formula; space group; theory; remark; result
GeHfO₃; R3m; DFT-LDA; -; hole mass (harmonic mean over directions) 1.329 m_e
TaTl₃Te₄; I-43m; GGA-PBEsol; doubtful; hole mass (harmonic mean over directions) 0.496 m_e
Sn₃ZrS₈; R-3m; MS-B86bl; -; hole mass (harmonic mean over directions) 1.033 m_e
GaAuMg₂S₄; I-42m; HLE16; -; hole mass (harmonic mean over directions) 2.874 m_e
ordered In₀.₂₅Ga₀.₂₅Al₀.₅Sb; P-4m2; TASK; -; hole mass (harmonic mean over directions) 0.161 m_e
Cs2Mg2SbBi; P4mm; r²SCAN+rVV10; -; hole mass (harmonic mean over directions) 0.483 m_e
Li₅Br₄F; R-3m; r²SCAN; -; hole mass (harmonic mean over directions) 1.128 m_e
BaSrLu2Se6; Cm; optB88-vdW; -; hole mass (harmonic mean over directions) 0.729 m_e
AuBaH₃; R3m; r²SCAN; -; hole mass (harmonic mean over directions) 1.241 m_e
Sr4Po3S; Pm-3m; GGA-PBEsol; -; "hole mass (harmonic mean over directions) 0.266 m_e; shear modulus (Hill average) 21.38 GPa; Young's modulus (Hill average) 53.24 GPa; highest zone-centre vibration of the computed cell 137.6 cm⁻¹; Poisson's ratio (Hill average) 0.245; longitudinal speed of sound in a polycrystal 3.293 km/s"
BaAlInSe2Te2; Ama2; r²SCAN; -; "hole mass (harmonic mean over directions) 0.742 m_e; highest zone-centre vibration of the computed cell 348.6 cm⁻¹; energy of mixing from BaAl2Se2Te2 and BaIn2Se2Te2 in the Cccm structure 5.019 meV/atom"
Mg2SnSe4; I-42m; r²SCAN; -; hole mass (harmonic mean over directions) 0.616 m_e
Ba3Hf2ZrO9; P-3m1; GGA-PBEsol; doubtful; hole mass (harmonic mean over directions) 1.232 m_e
NaScOsH6; F-43m; PBEsol+D3(BJ); -; "hole mass (harmonic mean over directions) 4.329 m_e; shear modulus (Hill average) 57.17 GPa; Young's modulus (Hill average) 140.6 GPa; elastic constant C11 163.7 GPa; elastic constant C12 48.13 GPa"
TaAlPb₂O₆; Fm-3m; DFT-LDA; -; hole mass (harmonic mean over directions) 0.432 m_e
ordered Mg₁.₅Zn₀.₅SnO₃; Pm; DFT-LDA; -; hole mass (harmonic mean over directions) 1.662 m_e